DFT results

HSE06 on r2SCAN geometries gives a Zn atom (bonded to 4 O; 3.82 Å from the defect) at interstitial H (charge +1; as a hydroxyl; nearest metals In at 2.4 Å, Zn at 2.4 Å, In at 2.7 Å, Zn at 2.7 Å and In at 2.7 Å) in amorphous indium-zinc oxide (1:1 In:Zn) (remark: such values missed their lab check; a learned potential made the glass) a C_Q (e²qQ/h) of ⁶⁷Zn of 15.3 MHz.
HSE06 on r2SCAN geometries predicts that a Zn atom (bonded to 4 O at 1.91 to 2.18 Å) in amorphous Ga-Zn oxide (Ga:Zn = 1:5) (defect-free, quenched sample 4) (remark: such values missed their lab check; a learned potential made the glass; the sign means little, as η is near 1) has a C_Q (e²qQ/h) of ⁶⁷Zn of -25.5 MHz.
r2SCAN predicts that a Zn atom (bonded to 4 O; 3.22 Å from the defect) at an O vacancy holding one H (charge -1; as H on metal; the missing O was bonded to 2 In and 2 Zn; nearest metals Zn at 1.5 Å, In at 1.7 Å, Zn at 2.1 Å, In at 2.5 Å and In at 3.5 Å) in In-Ga-Zn oxide (amorphous, 2:1:3 metal atomic ratio) (remark: such values missed their lab check; a learned potential made the glass; it may ionize in a larger cell; metals trap two of the electrons, and in HSE06 such forms are almost never as stable as charge +1) has a C_Q (e²qQ/h) of ⁶⁷Zn of 25.0 MHz and an EFG asymmetry parameter η of 0.86.
HSE06 on r2SCAN geometries gives a Zn atom (bonded to 4 O; 3.45 Å from the defect) at an O vacancy holding one H (charge +1; as H on metal; the missing O was bonded to 1 In and 3 Zn; nearest metals Zn at 2.0 Å, Zn at 2.2 Å, In at 2.6 Å, Zn at 2.7 Å and Zn at 3.2 Å) in amorphous In-Zn oxide (In:Zn = 1:5) (remark: such values missed their lab check; a learned potential made the glass) a C_Q (e²qQ/h) of ⁶⁷Zn of 11.3 MHz.
r2SCAN predicts that a Zn atom (bonded to 5 O; 2.06 Å from the defect) at an O vacancy with one H 4.0 Å away (charge -1; as H on metal; the missing O was bonded to 2 In and 2 Zn; the metals nearest to the vacant site are Ga at 1.6 Å, In at 1.6 Å, Zn at 2.1 Å, Ga at 3.2 Å and Zn at 3.4 Å) in In-Ga-Zn oxide (amorphous, 3:1:1 metal atomic ratio) (remark: such values missed their lab check; a learned potential made the glass; it may ionize in a larger cell; metals trap two of the electrons, and in HSE06 such forms are almost never as stable as charge +1) has a C_Q (e²qQ/h) of ⁶⁷Zn of -35.5 MHz and an EFG asymmetry parameter η of 0.48.
r2SCAN predicts that a Zn atom (bonded to 4 O; to 5 O without the defect; 2.41 Å from the defect) at an O vacancy (charge +2; the missing O was bonded to 2 Ga and 2 Zn; nearest metals Ga at 2.1 Å, Ga at 2.3 Å, Zn at 2.4 Å, Zn at 2.7 Å and Ga at 3.6 Å) in amorphous Ga-Zn oxide (Ga:Zn = 2:1) (remark: such values missed their lab check; a learned potential made the glass) has a C_Q (e²qQ/h) of ⁶⁷Zn of -23.3 MHz and an EFG asymmetry parameter η of 0.31.
LAK on r2SCAN geometries predicts that a Zn atom (bonded to 4 O; 2.67 Å from the defect) at interstitial H (charge -1; as H on metal; nearest metals Zn at 1.8 Å, Zn at 1.8 Å, Zn at 2.5 Å, Zn at 2.7 Å and In at 3.0 Å) in amorphous In-Ga-Zn oxide (In:Ga:Zn = 1:1:2) (remark: such values missed their lab check; a learned potential made the glass; usually not the lowest form at this charge) has a C_Q (e²qQ/h) of ⁶⁷Zn of -20.5 MHz.
HSE06 on r2SCAN geometries predicts that a Zn atom (bonded to 4 O; 3.30 Å from the defect) at an O vacancy (charge +2; the missing O was bonded to 2 In and 2 Zn; nearest metals Zn at 2.1 Å, In at 2.2 Å, In at 2.3 Å, Zn at 2.5 Å and Ga at 2.7 Å) in a-InGaZnO₄ (cooling rate 3 K/ps) (remark: such values missed their lab check; a learned potential made the glass; includes a lasting rearrangement of the glass) has a C_Q (e²qQ/h) of ⁶⁷Zn of 21.2 MHz.
r2SCAN gives a Zn atom (bonded to 4 O at 1.95 to 2.02 Å) (the lower in coupling of 2 such) in amorphous indium-zinc oxide (1:2 In:Zn) (quenched sample no. 7, free of defects) (remark: such values missed their lab check; a learned potential made the glass) a C_Q (e²qQ/h) of ⁶⁷Zn of -11.9 MHz and an EFG asymmetry parameter η of 0.28.
r2SCAN predicts that a Zn atom (bonded to 5 O; 3.75 Å from the defect) at an O vacancy holding one H (charge -1; as H on metal; the missing O was bonded to 1 In and 3 Zn; nearest metals In at 1.7 Å, Zn at 1.9 Å, Zn at 2.0 Å, Zn at 2.2 Å and Zn at 3.1 Å) in amorphous indium-zinc oxide (1:3 In:Zn) (remark: such values missed their lab check; a learned potential made the glass; it may ionize in a larger cell; metals trap two of the electrons, and in HSE06 such forms are almost never as stable as charge +1) has a C_Q (e²qQ/h) of ⁶⁷Zn of -13.9 MHz and an EFG asymmetry parameter η of 0.69.
HSE06 on r2SCAN geometries predicts that a Zn atom (bonded to 4 O; to 5 O without the defect; 3.36 Å from the defect) at an O vacancy holding one H (charge -1; as H on metal; the missing O was bonded to 4 Zn; nearest metals Zn at 1.8 Å, Zn at 1.8 Å, Zn at 2.0 Å, Zn at 2.2 Å and Ga at 3.1 Å) in amorphous Ga-Zn oxide (Ga:Zn = 1:2) (remark: such values missed their lab check; a learned potential made the glass; it may ionize in a larger cell; metals trap two of the electrons, and in HSE06 such forms are almost never as stable as charge +1) has a C_Q (e²qQ/h) of ⁶⁷Zn of 40.3 MHz.
HSE06 on r2SCAN geometries gives a Zn atom (bonded to 4 O; 2.74 Å from the defect) at interstitial H (charge -1; as H on metal; nearest metals In at 1.8 Å, Ga at 2.2 Å, Zn at 2.6 Å, Zn at 2.7 Å and Ga at 2.9 Å) in In-Ga-Zn oxide (amorphous, 5:1:6 metal atomic ratio) (remark: such values missed their lab check; a learned potential made the glass; usually not the lowest form at this charge) a C_Q (e²qQ/h) of ⁶⁷Zn of -26.0 MHz.
r2SCAN predicts that a Zn atom (neighbours O at 1.92, 2.00 and 2.06 Å; H at 1.59 Å; nearest metal Ga at 2.83 Å; 1.59 Å from the defect) at an O vacancy holding two H (charge 0; as two H on metals; the missing O was bonded to 2 Ga and 1 Zn; nearest metals Ga at 1.8 Å, Ga at 1.9 Å, Zn at 2.4 Å, Zn at 2.6 Å and Ga at 3.4 Å) in amorphous gallium-zinc oxide (1:1 Ga:Zn) (remark: such values missed their lab check; a learned potential made the glass; includes a lasting rearrangement of the glass) has a C_Q (e²qQ/h) of ⁶⁷Zn of 22.1 MHz and an EFG asymmetry parameter η of 0.17.
r2SCAN predicts that a Zn atom (bonded to 4 O at 1.93 to 1.99 Å) in In-Ga-Zn oxide (amorphous, 2:3:1 metal atomic ratio) (quenched sample no. 4, free of defects) (remark: such values missed their lab check; a learned potential made the glass) has a C_Q (e²qQ/h) of ⁶⁷Zn of -13.7 MHz and an EFG asymmetry parameter η of 0.42.
HSE06 on r2SCAN geometries gives a Zn atom (bonded to 4 O at 1.89 to 2.07 Å) in In-Ga-Zn oxide (amorphous, 1:1:4 metal atomic ratio) (quenched sample no. 5, free of defects) (remark: such values missed their lab check; a learned potential made the glass) a C_Q (e²qQ/h) of ⁶⁷Zn of -19.8 MHz.
LAK on r2SCAN geometries predicts that a Zn atom (bonded to 4 O; to 5 O without the defect; 2.20 Å from the defect) at an O vacancy (charge 0; the missing O was bonded to 1 In, 1 Ga and 1 Zn; nearest metals Ga at 1.5 Å, In at 1.6 Å, Zn at 2.2 Å, Ga at 3.3 Å and Ga at 3.6 Å) in In-Ga-Zn oxide (amorphous, 1:4:1 metal atomic ratio) (remark: such values missed their lab check; a learned potential made the glass) has a C_Q (e²qQ/h) of ⁶⁷Zn of -9.9 MHz.
HSE06 on r2SCAN geometries gives a Zn atom (bonded to 4 O at 1.89 to 2.29 Å) in In-Ga-Zn oxide (amorphous, 2:1:1 metal atomic ratio) (quenched sample no. 8, free of defects) (remark: such values missed their lab check; a learned potential made the glass) a C_Q (e²qQ/h) of ⁶⁷Zn of -32.6 MHz.
HSE06 on r2SCAN geometries gives a Zn atom (bonded to 4 O; 3.63 Å from the defect) at an O vacancy (charge +2; the missing O was bonded to 1 In, 1 Ga and 1 Zn; nearest metals Ga at 1.9 Å, Zn at 2.0 Å, In at 2.6 Å, Ga at 3.3 Å and Ga at 3.3 Å) in amorphous In-Ga-Zn oxide (In:Ga:Zn = 2:1:2) (remark: such values missed their lab check; a learned potential made the glass; includes a lasting rearrangement of the glass) a C_Q (e²qQ/h) of ⁶⁷Zn of 25.4 MHz.
r2SCAN gives a Zn atom (bonded to 4 O; 2.37 Å from the defect) at an O vacancy (charge +2; the missing O was bonded to 2 In and 2 Zn; nearest metals In at 2.1 Å, Zn at 2.4 Å, In at 2.5 Å, Zn at 2.7 Å and Zn at 2.9 Å) in In-Ga-Zn oxide (amorphous, 5:1:3 metal atomic ratio) (remark: such values missed their lab check; a learned potential made the glass; includes a lasting rearrangement of the glass) a C_Q (e²qQ/h) of ⁶⁷Zn of 28.7 MHz and an EFG asymmetry parameter η of 0.84.
LAK on r2SCAN geometries predicts that a Zn atom (bonded to 4 O; 3.42 Å from the defect) (the lower in coupling of 2 such) at an O vacancy with one H 2.5 Å away (charge -1; as H on metal; the missing O was bonded to 1 Ga and 2 Zn; the metals nearest to the vacant site are Zn at 1.3 Å, Ga at 1.7 Å, Ga at 2.8 Å, Zn at 2.9 Å and Zn at 3.4 Å) in In-Ga-Zn oxide (amorphous, 1:3:6 metal atomic ratio) (remark: such values missed their lab check; a learned potential made the glass; metals trap two of the electrons, and in HSE06 such forms are almost never as stable as charge +1) has a C_Q (e²qQ/h) of ⁶⁷Zn of 19.0 MHz.
r2SCAN predicts that a Zn atom (bonded to 4 O at 1.95 to 2.14 Å) in amorphous indium-zinc oxide (2:1 In:Zn) (quenched sample no. 7, free of defects) (remark: such values missed their lab check; a learned potential made the glass) has a C_Q (e²qQ/h) of ⁶⁷Zn of 32.9 MHz and an EFG asymmetry parameter η of 0.57.
HSE06 on r2SCAN geometries gives a Zn atom (bonded to 4 O; 3.85 Å from the defect) at an O vacancy holding one H (charge -1; as H on metal; the missing O was bonded to 1 In, 1 Ga and 1 Zn; nearest metals Ga at 1.8 Å, Zn at 2.1 Å, In at 2.6 Å, Zn at 3.0 Å and Ga at 3.2 Å) in amorphous In-Ga-Zn oxide (In:Ga:Zn = 1:2:1) (remark: such values missed their lab check; a learned potential made the glass; it may ionize in a larger cell; metals trap two of the electrons, and in HSE06 such forms are almost never as stable as charge +1) a C_Q (e²qQ/h) of ⁶⁷Zn of 25.6 MHz.